{"formula": "ThCuKSe3", "sg": "Cmcm", "xc": "HSE06", "calculated band gap [eV]": 2.49}
{"formula": "Ca2NI", "sg": "R-3m", "xc": "PBE", "density [g cm⁻³]": 3.97, "cohesive energy [eV atom⁻¹]": 3.77}
{"formula": "Y3SbSe6", "sg": "P2_1/m", "xc": "r²SCAN+D4", "mean atomic volume [Å3/atom]": 29.2}
{"formula": "SrMgZnN2", "sg": "P21/c", "xc": "HSEsol", "calculated minimum vertical gap between the valence and conduction bands [eV]": 2.39, "density [g cm⁻³]": 5.06, "energy relative to competing phases [meV atom⁻¹]": 7}